Simulation summary

We ran r2SCAN+D3(BJ) on the point defect Cl_Se (site 1 of 8) in a sheet of Hf3Ti2Se8Te2 (sublattice concentration 1/16) and found that its work function is 5.10 eV. We ran PBEsol on Sc3Zn2In [P4/mmm] (remark: without LO-TO splitting) and found that its top optical phonon is 216 cm⁻¹. When Ag substituting for Mg in MgTi3C [Pm-3m] (1 in 7) is calculated with r2SCAN+SOC (remark: doubtful: it includes the strain energy of another functional's geometry), the substitution energy is -0.22 eV. When Mg2Pd10AlGa3 [Amm2] is calculated with PET-OMat-S (machine-learned potential), the volume is 15.2 Å³ per atom. We ran HSE12s on the point defect Hf_Y (next to 3 N) in Y8CN3 [R-3m] (sublattice concentration 1/32) and found that its density of states within about 0.4 eV of the Fermi level is 0.551 states/eV per atom. When the neutral point defect V_Pd in half-Heusler TiPdGe (48-atom supercell) is calculated with r²SCAN, the mean outward shift of the defect site's first shell of neighbours is -0.165 Å and the largest shift of a host atom is 0.246 Å. We ran HSE06 on the (010) surface of TiWB2 [Pmc21] (4.5 Å film) and found that its theoretical band gap is 0.00 eV. We ran r²SCAN on the (10-10) surface plane of VNiGa [P6_3/mmc] (10.7 Å thick) and found that its work function is 5.12 eV. When the neutral point defect V_Rh in YRh2Zn3 [P6/mmm] (36-atom supercell) is calculated with r²SCAN, the mean outward shift of the defect site's first shell of neighbours is -0.018 Å and the largest shift of a host atom is 0.045 Å. When the (11-20) surface plane of NiAs-type magnesium telluride (8.4 Å thick) is calculated with LDA, the ionization potential is 5.97 eV. When V3Mo [Immm] is calculated with r2SCAN+rVV10, the density of states within about 0.2 eV of the Fermi level is 1.235 states/eV per atom and the mean Fermi velocity is 3.466 10⁵ m/s. We ran HSE06 on the (1 0 0) surface plane of Nb8Mn [I4/mmm] (19.3 Å thick) (remark: doubtful: it includes the strain energy of another functional's geometry) and found that its surface energy is 2.45 J/m². We ran r2SCAN+SOC on the point defect Ti_Ir in MoIr3 [P6_3/mmc] (sublattice concentration 1/18) (remark: doubtful: it includes the strain energy of another functional's geometry) and found that its substitution energy is -0.80 eV. When the (1 1 0) surface plane of Ga2SiSe [I-42d] (4.0 Å thick) is calculated with HSE06, the mean distance to the nearest neighbour is 2.384 Å, the distance between the film's outermost nuclei is 2.917 Å and the shortest distance between two atoms is 2.370 Å. When a (100) film of Cu8Al (about 8 Å thick ({110} on the underlying cubic axes), with Ni for the outermost Cu) is calculated with PBEsol+DMFT, the largest lasting moment of a d shell in the paramagnet is 0.551 μB, the largest instantaneous moment of a d shell is 1.002 μB and the mass enhancement of the quasiparticles is 1.917. We ran r²SCAN on FeCu2Al4 [I4/mmm] and found that its density of states within about 0.2 eV of the Fermi level is 0.458 states/eV per atom.